First-principles data

fluorite ZrO2 was studied in r2SCAN+rVV10, where its unit-cell edge length a equals 5.079 Å. In experiments on it, a = 5.101 Å (cubic, 298 K, in oxidized Zr(Cr0.4Fe0.6)2 powder, XRD Rietveld).